Formula & Space group & System & Functional & Remark & Result \\
\hline
Cl* on W(100) & - & Cl coverage 1.2 atoms/nm², lowest-energy site & BEEF-vdW on rescaled rev-vdW-DF2 geometries & the same calculation in rev-vdW-DF2 missed its lab check on pure metals & E$_{ads}$ of Cl vs. HCl(g) − ½ H$_2$(g), negative if exothermic -2.24 eV \\
hydroxylated α-Al2O3(0001), with 15.3 bridging OH per nm² & - & reaction O-H* + Si(NCO)4 → O-Si(NCO)3* + HNCO (first ligand exchange), 1.37 nm² cell & r2SCAN+rVV10 & not checked against measurements & energy of adsorption of the unreacted species (exothermic taken as negative) -0.99 eV; reaction energy from separated reactants to separated products -0.67 eV; net energy change from isolated reactants to isolated products at the most favorable site examined -1.14 eV; relative energy of the adsorbed product state before desorption (separated reactants = 0) -1.36 eV; ΔE$_{des}$ (gaseous product) 0.69 eV \\
anatase O$_2$Ti & I4$_1$/amd & hafnium on the titanium site & hybrid DFT (HSE06) & - & closest hafnium–oxygen distance, charge state 0 2.02 angstrom; magnitude of the Hf displacement from its lattice site for defect charge 0 0.00 angstrom \\
zinc-blende AlAs & - & arsenic vacancy defect, spin state with total moment 0 μB for defect charge +1 and 1 μB for defect charge 0 & HISS & one charge is never the lowest (negative U); the carrier changes its orbital on the way; such barriers missed their lab check, and real ones can be far lower & ΔE$_b$ for e⁻ capture (Marcus), initial charge state +1 0.01 eV; Marcus-theory energy barrier to hole capture, initial charge 0 0.54 eV \\
the first transition state in the aqueous cleavage of the Si-O bond of Si(CF3)(OH)2-OSiH3 (a cluster model of a low-k film or a silane's monolayer) by HF2⁻ & - & 3 further explicit waters, etchant at 1 mol/L, associative path; at this point: Si-F forms & ωB97M-V/SMD//B3LYP-D4 & - & WBI(Si–O_leaving) 0.69; IAO net charge q(Si) of the central atom 1.76 e; IAO atomic charge on the departing O atom -1.02 e; Wiberg bond order of the Si–F bond being formed 0.20 \\
gaseous AlOF & - & name: fluorooxoaluminium & G0W0@ωB97X-D3(BJ)//ωB97X-D3(BJ) & not checked against measurements & binding energy of occupied level 2, counted from the highest, with levels of like energy grouped 11.8 eV; binding energy of occupied level 3, counted from the highest, with levels of like energy grouped 16.9 eV; binding energy of occupied level 4, counted from the highest, with levels of like energy grouped 18.3 eV; binding energy of occupied level 5, counted from the highest, with levels of like energy grouped 27.1 eV; binding energy of occupied level 6, counted from the highest, with levels of like energy grouped 37.9 eV \\
β-Si$_3$N$_4$(0001) with 6.0 NH$_2$/nm² and 6.0 NH/nm² & - & band of the twist of NH2 bonded to Hf and Si (the lower in wavenumber of 2 such; one mode per cell) at the reacting site after the step N-HfCl(NH2)2* + NH3 → N-Hf(NH2)3* + HCl (earlier: HfCl4 binds at N-H and loses Cl as HCl, then NH3 replaces the grafted group's Cl with NH2, releasing HCl (twice)), 1.5 nm² surface cell & DFT (PBEsol) & not checked against measurements; the product may have lower forms; rough, from few k-points & absolute IR intensity A per cell (E ∥ surface, both directions summed) 170 km/mol \\
reconstructed OH-terminated amorphous InGaZnO$_4$ after addition of HCl at 3.4 per nm² & - & recoil ejection of Cl from the surface, outward normal impulse on an outermost chlorine atom bound to 1 surface zinc atom, recoil energy 5.656 eV, one trajectory in a 1.16 nm² simulation cell at 0 K & r2SCAN molecular dynamics & the fragment may still share charge with the slab where its flight was stopped; a learned potential made the glass & surface-normal KE of Cl (t = 10.3 fs) 5.18 eV; surface-normal KE of Cl (t = 19.3 fs) 4.41 eV; surface-normal KE of Cl (t = 29.8 fs) 3.54 eV; surface-normal KE of Cl (t = 41.8 fs) 2.74 eV; surface-normal KE of Cl (t = 56.8 fs) 2.04 eV; surface-normal KE of Cl (t = 71.8 fs) 1.57 eV \\
reaction Si2H6* + Cl* → SiH3SiH2* + HCl* on Ni-terminated δ-Ni2Si(100) (axes b < a < c) precovered with 5.7 Cl per nm² & - & supercell area of 1.05 nm² & harmonic transition-state theory on RPBE//rev-vdW-DF2 & the layer rearranges into a higher form than its reference, and a lower one may exist; it may split as it lands & log10 of the forward rate coefficient in s⁻¹ per surface site at 200 °C, for unit coverages of the reactants -2.2; log10 of the forward rate coefficient in s⁻¹ per surface site at 300 °C, for unit coverages of the reactants 0.6; log10 of the forward rate coefficient in s⁻¹ per surface site at 400 °C, for unit coverages of the reactants 2.5 \\
amorphous SiO$_2$ containing one OH for every six silicon atoms (simulated as Si$_{36}$O$_{75}$H$_6$) & - & one NO molecule, min.-energy site, 1 cell, d(center–nearest atom) = 3 Å in pristine glass, min. contact d(N···O) = 3.00 Å & PBE0-D3(BJ) on r2SCAN+rVV10 geometries & not checked against measurements; the glass is a bond-switching model; the search can miss sites where the gas takes an electron or reacts & ΔE$_{sol}$ (free gas → dissolved state, negative if exothermic) -0.26 eV \\
SiTi & Pnma & vacancy-mediated migration of yttrium, on the Ti site, paired with a V_Ti, axes b < c < a & RPBE on r2SCAN geometries & not checked against measurements; activation energies built on it missed their lab check & E$_m$ along [010] 3.13 eV; upper limit on the migration energy for diffusion in all three dimensions 3.58 eV; peak energy of the highest impurity–vacancy exchange step, measured from the most strongly bound impurity–vacancy pair 2.78 eV \\
wurtzite AlN & P63mc & Hf on Al's site next to Ti on Al's site, charge 0, spin 1, about C1 symmetry, nucleus: Al with 4 N at 1.82 to 1.90 Å, 3.23 Å from the atom with the most spin & r2SCAN on HSE06 geometries & the isotropic part lacks core polarization & isotropic hyperfine parameter a for ²⁷Al 25.4 MHz; ²⁷Al anisotropic hyperfine constant b (A∥ = a + 2b) 1.45 MHz \\